Computed values

At the r2SCAN on r2SCAN+rVV10 geometries level, 2H-MoSe2 (P63/mmc) with Sb on 6.25% of the Se sites (2.0×10²¹ cm⁻³) (bulk layered crystal, periodic array of neutral dopants, at the undoped r2SCAN+rVV10 lattice, no spin-orbit coupling) (remark: the same calculation in HSE06 missed its lab check) shows a rigid-band m*_opt of the dopant-free host at matched hole concentration of 1.05 m_e and a ħω_p (unscreened, undoped host in the RBA, equal hole density) of 1.63 eV.
According to r²SCAN, beryllium-doped SiGe (F-43m) with a dopant concentration of 3.7×10²⁰ atoms/cm³ (1.56% of the germanium replaced) (ordered alloy, periodic array of neutral dopants, at the undoped r2SCAN lattice, no spin-orbit coupling) (remark: the same calculation in HSE06 missed its lab check) has a rigid-band m*_opt of the dopant-free host at matched hole concentration of 0.317 m_e and a ħω_p (unscreened, undoped host in the RBA, equal hole density) of 1.78 eV.
According to r²SCAN, InAlP2 (P-4m2) with Se on 6.25% of the P sites (1.4×10²¹ cm⁻³) (ordered alloy, periodic array of neutral dopants, at the undoped r2SCAN lattice, no spin-orbit coupling) (remark: the same calculation in HSE06 missed its lab check) has an optical effective mass m*_opt from rigidly filling the undoped host's conduction band with as many electrons of 0.446 m_e and an unscreened ħω_p (undoped host, rigid bands, same electron concentration) of 2.05 eV.
At the TASK on r2SCAN geometries level, AlSb (F-43m) with 6.25% of the Al atoms replaced by Zn (1.1×10²¹ cm⁻³) (periodic array of neutral dopants, at the undoped r2SCAN+rVV10 lattice, no spin-orbit coupling) (remark: the same calculation in HSE06 missed its lab check) shows a rigid-band m*_opt of the dopant-free host at matched hole concentration of 0.435 m_e and a ħω_p (unscreened, undoped host in the RBA, equal hole density) of 1.84 eV.
At the LAK on r2SCAN+rVV10 geometries level, 2H-WS₂ (P63/mmc) with 6.25% of the S atoms replaced by I (2.3×10²¹ cm⁻³) (bulk layered crystal, periodic array of neutral dopants, at the undoped r2SCAN+rVV10 lattice, no spin-orbit coupling) (remark: the same calculation in HSE06 missed its lab check; the sampled k-points may miss some valleys) shows a m*_opt (undoped host + jellium, same electron concentration) of 0.643 m_e and an unscreened plasma energy Ep of the undoped host with an equal conduction-electron density on a uniform positive background of 2.22 eV.
At the LAK on r2SCAN geometries level, SiGe (F-43m) with Zn on 1.56% of the Si sites (3.7×10²⁰ cm⁻³) (ordered alloy, periodic array of neutral dopants, at the undoped r2SCAN lattice, no spin-orbit coupling) (remark: the same calculation in HSE06 missed its lab check) shows a rigid-band m*_opt of the dopant-free host at matched hole concentration of 0.334 m_e and a ħω_p (unscreened, undoped host in the RBA, equal hole density) of 1.74 eV.
According to HSE06 on r2SCAN geometries, carbon-doped AlP (F-43m) with a dopant concentration of 7.6×10²⁰ atoms/cm³ (3.12% of the phosphorus replaced) (periodic array of neutral dopants, at the undoped r2SCAN lattice, no spin-orbit coupling) (remark: this method missed its lab check) has a rigid-band m*_opt of the dopant-free host at matched hole concentration of 0.616 m_e and a ħω_p (unscreened, undoped host in the RBA, equal hole density) of 1.30 eV.
At the LAK on r2SCAN geometries level, Si3Ge (P-4m2) with Te on 3.12% of the Ge sites (3.8×10²⁰ cm⁻³) (ordered alloy, periodic array of neutral dopants, at the undoped r2SCAN lattice, no spin-orbit coupling) (remark: the same calculation in HSE06 missed its lab check; the sampled k-points may miss some valleys) shows a m*_opt (undoped host + jellium, same electron concentration) of 0.455 m_e and an unscreened plasma energy Ep of the undoped host with an equal conduction-electron density on a uniform positive background of 1.51 eV.
According to r²SCAN, GaP (F-43m) with 6.25% of the Ga atoms replaced by Ge (1.5×10²¹ cm⁻³) (periodic array of neutral dopants, at the undoped r2SCAN lattice, no spin-orbit coupling) (remark: the same calculation in HSE06 missed its lab check) has an optical effective mass m*_opt from rigidly filling the undoped host's conduction band with as many electrons of 0.402 m_e and an unscreened ħω_p (undoped host, rigid bands, same electron concentration) of 2.30 eV.
According to r2SCAN on r2SCAN+rVV10 geometries, As-substituted 2H-MoTe₂ (P63/mmc, 1% of Te replaced, N_As = 2.6×10²⁰ cm⁻³) (bulk layered crystal, periodic array of neutral dopants, at the undoped r2SCAN+rVV10 lattice, no spin-orbit coupling) (remark: the same calculation in HSE06 missed its lab check; the sampled k-points may miss some valleys) has an optical effective mass for the same hole doping modelled by a uniform neutralising background instead of dopants of 1.31 m_e and an unscreened plasma energy of the undoped host at the same hole concentration with a jellium background of 0.523 eV.
At the HSE06 on r2SCAN+rVV10 geometries level, P-substituted 2H-MoSe₂ (P63/mmc, 2.08% of Se replaced, N_P = 6.7×10²⁰ cm⁻³) (bulk layered crystal, periodic array of neutral dopants, at the undoped r2SCAN+rVV10 lattice, no spin-orbit coupling) (remark: this method missed its lab check; the sampled k-points may miss some valleys) shows an optical effective mass for the same hole doping modelled by a uniform neutralising background instead of dopants of 0.884 m_e and an unscreened plasma energy of the undoped host at the same hole concentration with a jellium background of 1.02 eV.
At the r²SCAN level, AlAs (F-43m) with 6.25% of the Al atoms replaced by Be (1.4×10²¹ cm⁻³) (periodic array of neutral dopants, at the undoped r2SCAN lattice, no spin-orbit coupling) (remark: the same calculation in HSE06 missed its lab check) shows a rigid-band m*_opt of the dopant-free host at matched hole concentration of 0.578 m_e and a ħω_p (unscreened, undoped host in the RBA, equal hole density) of 1.80 eV.
At the LAK on r2SCAN geometries level, selenium-doped AlAs (F-43m) with a dopant concentration of 6.8×10²⁰ atoms/cm³ (3.12% of the arsenic replaced) (periodic array of neutral dopants, at the undoped r2SCAN lattice, no spin-orbit coupling) (remark: the same calculation in HSE06 missed its lab check) shows an optical effective mass m*_opt from rigidly filling the undoped host's conduction band with as many electrons of 0.432 m_e and an unscreened ħω_p (undoped host, rigid bands, same electron concentration) of 1.48 eV.
At the TASK on r2SCAN geometries level, zinc-doped SiGe (F-43m) with a dopant concentration of 7.3×10²⁰ atoms/cm³ (3.12% of the germanium replaced) (ordered alloy, periodic array of neutral dopants, at the undoped r2SCAN lattice, no spin-orbit coupling) (remark: the same calculation in HSE06 missed its lab check) shows a rigid-band m*_opt of the dopant-free host at matched hole concentration of 0.321 m_e and a ħω_p (unscreened, undoped host in the RBA, equal hole density) of 2.51 eV.